Task: estimate the r2SCAN meta-GGA result for tetragonal potassium cobalt phosphide (KCo2P2) (space group #139).
Answer: density 4.15 g/cm³, energy above competing phases -84 meV/atom, cohesive energy 4.00 eV/atom and states at Fermi level 0.34 per eV per atom

Q: What does r2SCAN meta-GGA give for rhombohedral lanthanum titanium oxide (La4Ti3O12) (space group #148)?
A: The density is 6.32 g/cm³, the energy above competing phases is 9 meV/atom and the cohesive energy is 7.01 eV/atom.

Task: estimate the r2SCAN meta-GGA result for rhombohedral cesium magnesium antimonide (Cs2MgSb) (space group #160).
Answer: density 3.00 g/cm³, energy above competing phases 113 meV/atom and cohesive energy 1.85 eV/atom

Task: estimate the r2SCAN meta-GGA result for monoclinic Ta3O5F4 (space group #12).
Answer: density 6.28 g/cm³, cohesive energy 6.71 eV/atom and states at Fermi level 0.292 per eV per atom

Task: estimate the r2SCAN+U result for CrTaO4 (space group Imma).
Answer: density 7.65 g/cm³

Q: What does r2SCAN meta-GGA give for tetragonal La-Zn-Ga compound LaZn2Ga2 (space group #139)?
A: The density is 6.97 g/cm³, the energy above competing phases is -25 meV/atom, the cohesive energy is 3.10 eV/atom and the states at Fermi level is 0.27 per eV per atom.

Task: estimate the r2SCAN meta-GGA result for orthorhombic indium(II) sulfide (space group #58).
Answer: density 4.90 g/cm³ and energy above competing phases -38 meV/atom
In the lab, InS (Pnnm) shows a density of 5.18 g/cm³.

Q: What does r2SCAN+rVV10 give for monoclinic hafnium tungstate (space group #15)?
A: The density is 8.10 g/cm³, the energy above competing phases is 32 meV/atom and the cohesive energy is 6.92 eV/atom.